{"compound": "Ge1 Rb4 Se4", "space_group": "P42/nmc, No. 137", "method": "r2SCAN+rVV10", "mean atomic volume [Å3/atom]": 35.6}
{"compound": "As4 Cu1 Rh3 Sr2", "space_group": "P-4m2, No. 115", "method": "r²SCAN", "mean atomic volume [Å3/atom]": 18.9}
{"compound": "RhCuZn2", "space_group": "P4/mmm", "method": "r²SCAN", "mean atomic volume [Å3/atom]": 12.9}
{"compound": "Co2 Ge1 V1", "space_group": "P63/mmc, No. 194", "method": "r²SCAN", "mean atomic volume [Å3/atom]": 12.2}
{"compound": "Cu1 In1", "space_group": "C2/m, No. 12", "method": "r²SCAN", "mean atomic volume [Å3/atom]": 17.3}
{"compound": "CrNi5Rh6", "space_group": "Cmmm", "method": "r²SCAN", "mean atomic volume [Å3/atom]": 12.6}
{"compound": "Ac1 Ce1 Se4 Tl2", "space_group": "P2/m, No. 10", "method": "r2SCAN+rVV10", "mean atomic volume [Å3/atom]": 32.4}
{"compound": "Li2BaU2S7", "space_group": "I4/mmm", "method": "r²SCAN", "mean atomic volume [Å3/atom]": 24.1}
{"compound": "Mn1 O4 Zn3", "space_group": "I-42m, No. 121", "method": "r2SCAN+U", "mean atomic volume [Å3/atom]": 12.2}
{"compound": "La3 Ru1 Zn1", "space_group": "P-1, No. 2", "method": "r²SCAN", "mean atomic volume [Å3/atom]": 28.4}
{"compound": "Ag1 Au1 Ga4", "space_group": "P4/mmm, No. 123", "method": "r²SCAN", "mean atomic volume [Å3/atom]": 19.1}
{"compound": "Bi2 Co1 O8 Pd3", "space_group": "P-1, No. 2", "method": "r2SCAN+U", "mean atomic volume [Å3/atom]": 12.2}
{"compound": "Mn4 Nb1 Rh1", "space_group": "F-43m, No. 216", "method": "r²SCAN", "mean atomic volume [Å3/atom]": 14.0}
{"compound": "Fe3 Mg1 O12 Sr4", "space_group": "Im-3m, No. 229", "method": "r2SCAN+U", "mean atomic volume [Å3/atom]": 11.5}
{"compound": "Zr4CTe5", "space_group": "C2/m", "method": "r2SCAN+rVV10", "mean atomic volume [Å3/atom]": 24.9}
{"compound": "Ca1 Cu1 Sc1 Te3", "space_group": "P21/m, No. 11", "method": "r2SCAN+rVV10", "mean atomic volume [Å3/atom]": 26.9}
{"compound": "Al1 Au2 Mg1", "space_group": "P63/mmc, No. 194", "method": "r²SCAN", "mean atomic volume [Å3/atom]": 17.9}
{"compound": "Li2Ni(CO3)2·4H2O", "space_group": "P21/c", "method": "r2SCAN+U+rVV10", "mean atomic volume [Å3/atom]": 8.0}
{"compound": "B1 Ce3 O3 S3", "space_group": "P-1, No. 2", "method": "r²SCAN", "mean atomic volume [Å3/atom]": 18.6}
{"compound": "Ni12 W1 Zn3", "space_group": "P4/mmm, No. 123", "method": "r²SCAN", "mean atomic volume [Å3/atom]": 11.2}
{"compound": "Cl1 Cu1 S2", "space_group": "P21/c, No. 14", "method": "r2SCAN+rVV10", "mean atomic volume [Å3/atom]": 21.4}
{"compound": "Au3 Ba2 Pd1 Sn4", "space_group": "P-4m2, No. 115", "method": "r²SCAN", "mean atomic volume [Å3/atom]": 25.9}
{"compound": "Ag3InZrTe4", "space_group": "P-43m", "method": "r2SCAN+rVV10", "mean atomic volume [Å3/atom]": 33.9}
{"compound": "PrB4", "space_group": "P4/mbm", "method": "r²SCAN", "mean atomic volume [Å3/atom]": 11.0}
{"compound": "Mg1 Pt9 Sb2", "space_group": "P4/mmm, No. 123", "method": "r²SCAN", "mean atomic volume [Å3/atom]": 16.1}
{"compound": "Co1 Hf2 Ni9", "space_group": "P4/mmm, No. 123", "method": "r²SCAN", "mean atomic volume [Å3/atom]": 12.0}
{"compound": "Cl6 Rb1 Tl1 W1", "space_group": "P-31c, No. 163", "method": "r2SCAN+U+rVV10", "mean atomic volume [Å3/atom]": 31.0}
{"compound": "Br8 Cs1 Ga2 K1", "space_group": "R-3, No. 148", "method": "r2SCAN+rVV10", "mean atomic volume [Å3/atom]": 34.9}
{"compound": "Na3Np2ZrS6", "space_group": "C2/m", "method": "r²SCAN", "mean atomic volume [Å3/atom]": 22.7}
{"compound": "In2 Y3 Zn9", "space_group": "Immm, No. 71", "method": "r²SCAN", "mean atomic volume [Å3/atom]": 18.8}
{"compound": "Ir2 W1", "space_group": "Cmcm, No. 63", "method": "r²SCAN", "mean atomic volume [Å3/atom]": 14.6}
{"compound": "Ba2 Pt4 Sn3 Y1", "space_group": "P-4m2, No. 115", "method": "r²SCAN", "mean atomic volume [Å3/atom]": 25.0}